Simulation summary

formula	space group	system	theory	remark	result
TiSiO₄	I-4m2	-	MS-PBEl	doubtful	CBM effective mass 1.16 m₀
Sr₄IrAu	P4/mmm	-	BLYP	-	V/N 35 Å³/atom
WPt₂Ni	Pmmm	-	HSE06	-	lowest ω_opt(Γ) (< 0 if imaginary) 98.94 cm⁻¹
Mo₆B₃C	Amm2	(001) plane strained biaxially by -1%	PBEsol	without LO-TO splitting	ω_max(Γ) 587 cm⁻¹
Ni₂AgGa	I4/mmm	-	r²SCAN	-	V/N 13 Å³/atom
BaLuCuSe3	Cmcm	-	PBEsol	doubtful	one-third of the trace of the high-frequency dielectric tensor 8.011; long-wavelength refractive index n∞ averaged over polarisation directions 2.830
Nb2Ru	P-3m1	-	HISS	without LO-TO splitting	ω_max(Γ) 265 cm⁻¹
KLaS2	R-3m	+1.5% uniaxial strain along [1-100]	SOGGA	without LO-TO splitting	ω_max(Γ) 236 cm⁻¹
GeHfO4	C2221	-	PBEsol	-	E_f -2.4 eV per atom
ErFe₂Si₂	I4/mmm	+2% (001) biaxial strain, out-of-plane dimension fixed	MS-B86bl	doubtful	net magnetization 0.3 μB per atom
Sr₂PdPtH₈	C2/m	-	PBEsol	-	longitudinal sound speed in the polycrystalline material 3.441 km/s; transverse elastic wave velocity in the polycrystal 1.833 km/s; Debye temperature from elastic constants 267.6 K
ilmenite SnTiO₃	-	-	DD-r2SCANH	-	calculated minimum direct energy gap 2.858 eV
Na₂MgSiS₄	I-42m	-	r2SCAN+D3(BJ)-ATM	-	one-third of the trace of the high-frequency dielectric tensor 4.271; long-wavelength refractive index n∞ averaged over polarisation directions 2.067; birefringence (ne − no) 0.096
K₃TaSeTe₃	R3m	[1-100] axis strained uniaxially by +2.4%	MACE-MPA-0 (machine-learned potential)	-	V/N 40 Å³/atom
ZnGa₆SiN₈	P-42m	-	HISS+SOC	-	calculated energy band gap 3.9 eV
V₂AlC	R-3m	-	PBEsol	-	V/N 12 Å³/atom